First-principles data

Formula & System & Method & Remark & Result \\
\hline
neutral Br atom interacting with a neutral W atom in vacuum & lowest electronic state found, relative to the separate atoms & scalar-relativistic LDA & not checked against measurements; lacks spin-orbit coupling, which matters here & interaction potential at an internuclear distance of 1.1 Å 128.8 eV; interaction potential at an internuclear distance of 1.2 Å 82.66 eV; interaction potential at an internuclear distance of 1.3 Å 51.94 eV; interaction potential at an internuclear distance of 1.4 Å 32.12 eV; interaction potential at an internuclear distance of 1.5 Å 19.21 eV; interaction potential at an internuclear distance of 1.6 Å 10.54 eV \\
an isolated pair of neutral Br and Sn atoms & lowest electronic state found, relative to the separate atoms & scalar-relativistic r2SCAN & not checked against measurements & interaction potential at an internuclear distance of 2.2 Å -2.825 eV \\
an isolated pair of neutral Al and Os atoms & lowest electronic state found, relative to the separate atoms & scalar-relativistic Hartree-Fock & not checked against measurements & interaction potential at an internuclear distance of 0.25 Å 9280.5 eV; interaction potential at an internuclear distance of 0.3 Å 5913.9 eV; interaction potential at an internuclear distance of 0.35 Å 3966.5 eV; interaction potential at an internuclear distance of 0.4 Å 2766.2 eV; interaction potential at an internuclear distance of 0.45 Å 1973.3 eV; interaction potential at an internuclear distance of 0.5 Å 1426.9 eV \\
an isolated pair of neutral Nb and Lu atoms & lowest electronic state found, relative to the separate atoms & scalar-relativistic LDA & not checked against measurements & interaction potential at an internuclear distance of 1.4 Å 28.36 eV; interaction potential at an internuclear distance of 1.5 Å 15.98 eV; interaction potential at an internuclear distance of 1.6 Å 8.208 eV; interaction potential at an internuclear distance of 1.8 Å 0.667 eV; interaction potential at an internuclear distance of 2 Å -2.002 eV; interaction potential at an internuclear distance of 2.2 Å -2.852 eV \\
neutral Sc atom interacting with a neutral Se atom in vacuum & lowest electronic state found, relative to the separate atoms & scalar-relativistic PBE0 & not checked against measurements & interaction potential at an internuclear distance of 2 Å -3.457 eV \\
an isolated pair of neutral Li and Hf atoms & lowest electronic state found, relative to the separate atoms & scalar-relativistic MP2 & not checked against measurements & interaction potential at an internuclear distance of 0.125 Å 9115.4 eV; interaction potential at an internuclear distance of 0.15 Å 6515.9 eV; interaction potential at an internuclear distance of 0.2 Å 3605.6 eV; interaction potential at an internuclear distance of 0.25 Å 2177.2 eV; interaction potential at an internuclear distance of 0.3 Å 1413.0 eV; interaction potential at an internuclear distance of 0.35 Å 963.9 eV \\
an isolated pair of neutral Li and Pt atoms & lowest electronic state found, relative to the separate atoms & scalar-relativistic PBE0 & not checked against measurements & interaction potential at an internuclear distance of 0.4 Å 728.7 eV; interaction potential at an internuclear distance of 0.45 Å 520.9 eV; interaction potential at an internuclear distance of 0.5 Å 379.5 eV; interaction potential at an internuclear distance of 0.6 Å 211.8 eV \\
neutral Kr atom interacting with a neutral Sb atom in vacuum & lowest electronic state found, relative to the separate atoms & scalar-relativistic Hartree-Fock & not checked against measurements & interaction potential at an internuclear distance of 0.3 Å 10837.7 eV; interaction potential at an internuclear distance of 0.35 Å 7408.6 eV; interaction potential at an internuclear distance of 0.4 Å 5189.2 eV; interaction potential at an internuclear distance of 0.45 Å 3667.4 eV; interaction potential at an internuclear distance of 0.5 Å 2679.0 eV; interaction potential at an internuclear distance of 0.6 Å 1543.2 eV \\